DFT results

## ordered BaTe$_{0.8}$Se$_{0.2}$ (space group Immm)
DFT-HSE06 results
calculated smallest valence-to-conduction band separation at the same k-point: 2.44 eV
calculated E$_{gap}$ with SO coupling: 2.06 eV
calculated minimum vertical band gap in the presence of SOC: 2.25 eV